DFT results

compound  system  method  remark  shortest Pt–As distance around Pt (×2) [Å]  platinum–arsenic separation for the 3rd to 4th closest neighbouring arsenic atoms [Å]
zinc-blende GaAs  platinum-on-gallium substitution, charge state +1  r²SCAN  rough, as its electronic state depends on the k-points; rough, as its distortion may be an artifact of one k-point  2.41  2.43